YScPb (space group I4/mmm), on the lattice of YScGe by PET-OMat-S (machine-learned potential) -> lowest ω_opt(Γ) (< 0 if imaginary) 67.98 cm⁻¹
AsTaO4 (space group Cmmm, No. 65), initial space group P-1 by DFT (PBE) -> relative energy E_rel (reference: Cmmm structure) 0.00 meV/atom